Calculated properties

compound	space group	theory	heat of formation [eV per atom]
La₈Bi₂Sb₃AsTe₂	No. 2	PBEsol	-1.35